Computed values

crystal & symmetry & method & number of interstitial electrons per formula unit \\
\hline
Au$_{3}$Sr$_{5}$ & I4/mcm & DFT-r2SCAN & 0.16 \\
Zr3Ti4 & P63/m & DFT-r2SCAN & 0.18 \\